1. RhNiCu2 intermetallic [C2/m], (0 1 0)-oriented surface, 5.1 Å thick: HSE06 hybrid DFT (remark: doubtful) work function 4.26 eV
2. RuSnSe, (010) film, about 9 Å thick (on the ordered crystal's own axes), with Te for the outermost Se: GGA-PBEsol work function 4.43 eV